Computed values

Q: What does PET-MAD-S 1.6 (machine-learned potential) give for ordered Mg0.5Zn0.5LaSn (#71)?
A: The bulk elastic modulus is 49 GPa.

Task: estimate the PET-MAD-S 1.6 (machine-learned potential) result for Hg2 Sn2 Sr3 (#71).
Answer: bulk elastic modulus 35 GPa